DFT results

crystal  symmetry  case  method  remark  result
Ge4 Rh6 Sc1  P6̄m2  -  DFT-r2SCAN  -  electron-phonon resistivity at 300 K along the direction of highest conductivity 28.41 μΩ·cm
Ge1 O5 Y2  C2/c  -  r2SCAN+rVV10  -  enthalpy of formation -3.23 eV/atom
Mg1 Sc4 Zn5  P4/mmm  (110) facet  DFT-r2SCAN  -  specific surface energy 1.31 J m⁻²
In4 Pd3 Pt1  Im3̄m  -  DFT-r2SCAN  with spin-orbit coupling  energy relative to competing phases 53 meV per atom
Sr2GaTaO6  I4/m  -  G₀W₀@r2SCAN, before the exciton  -  one-shot GW bandgap before subtracting the exciton binding energy 6.37 eV
CsMnH3  R-3m  -  DFT-r2SCAN  the magnetic order is undecided  magnetic moment per atom 0.00 μ_B/atom
NdPtI  P-3m1  -  r2SCAN+rVV10  4f moments left out  magnetic moment per atom 0.00 μ_B/atom
Co4 Mg1 Ti3  Im3̄m  -  DFT-r2SCAN  -  mean atomic volume 13.2 Å³/atom